| Formula | Space group | Theory | Volume [Å3/atom] |
|---|---|---|---|
| Mg5Rb2Sn3 | I4/mmm, #139 | DFT-PBEsol | 30 |
| rock-salt BiSc | Fm-3m, #225 | PET-OMat-S (machine-learned potential) | 28 |